formula & symmetry & theory & result \\
\hline
Sr3Co2O4Cl2 & I4/mmm & DFT-HSE06 & theoretical minimum vertical gap between the valence and conduction bands 3.31 eV \\
FLiMgO4S & P-1 & DFT-r2SCAN & Bader volume averaged over Li sites 3.3 Å3; Bader volume averaged over Mg sites 4.6 Å3; Bader volume averaged over S sites 3.3 Å3; Bader volume averaged over O sites 15.4 Å3; Bader volume averaged over F sites 14.6 Å3 \\
C12H22CaO14 & C2 & r²SCAN+rVV10 & average Bader charge of Ca 1.65 e; average Bader charge of H 0.31 e; average Bader charge of C 0.72 e; average Bader charge of O -1.22 e \\
AgGaO6Se2 & Pnma & DFT-r2SCAN & Ag 4d electron count per atom (filled states) 9.9; DOS-weighted average of E − E_VBM over occupied Ag 4d states -0.89 eV; Ga 4s electron count per atom (filled states) 0.5; DOS-weighted average of E − E_VBM over occupied Ga 4s states -7.39 eV; Ga 4p electron count per atom (filled states) 0.8; DOS-weighted average of E − E_VBM over occupied Ga 4p states -5.24 eV \\
Pd6SnSbTe & I4mm & DFT-r2SCAN & electric field gradient V_zz at Sn -1.66 ×10²¹ V/m²; EFG asymmetry parameter η at the Sn site 0.00; electric field gradient V_zz at Sb -18.8 ×10²¹ V/m²; EFG asymmetry parameter η at the Sb site 0.00; Sb quadrupolar coupling constant C_Q (absolute value) 246 MHz; highest nuclear quadrupole resonance frequency of antimony 73.9 MHz \\
Hf2MoV3 & R-3m & DFT-r2SCAN & orbital-resolved DOS at E_F for Hf 5d (eV⁻¹ per Hf atom) 1.05; orbital-resolved DOS at E_F for V 3d (eV⁻¹ per V atom) 1.39; orbital-resolved DOS at E_F for Mo 4d (eV⁻¹ per Mo atom) 0.30 \\
LaNNi & P42/mmc & DFT-r2SCAN & reflectivity for light of wavelength 450 nm 42 %; reflectivity for light of wavelength 550 nm 45 %; reflectivity for light of wavelength 633 nm 48 %; reflectivity for light of wavelength 650 nm 48 % \\
CaLa2Se4 & Fd-3m & r²SCAN+rVV10 & Pugh's ratio B/G 4.44; longitudinal sound velocity 3.71 km s⁻¹; shear sound velocity 1.54 km s⁻¹; mean sound velocity v_m 1.75 km s⁻¹; Debye temperature θ_D 161 K; minimum lattice contribution to the thermal conductivity 0.36 W/(m K) \\
C12H14O7 & P21 & r²SCAN+rVV10 & average Bader charge of C 0.60 e; average Bader charge of H 0.07 e; average Bader charge of O -1.16 e \\
MoMnGaC & P63mc & DFT-r2SCAN & absorption cross section per unit volume of a small sphere in water from 400 to 700 nm 11 μm²/μm³; absorption cross section per unit volume of a small sphere in water from 700 to 1350 nm 3.9 μm²/μm³ \\
AsCe2I2 & P-3m1 & r²SCAN+rVV10 & E_form -1.68 eV atom⁻¹ \\
Hf5Sb & C2/m & DFT-r2SCAN & absorption cross section per unit volume of a small sphere in water from 400 to 700 nm 13 μm²/μm³; absorption cross section per unit volume of a small sphere in water from 700 to 1350 nm 4.8 μm²/μm³ \\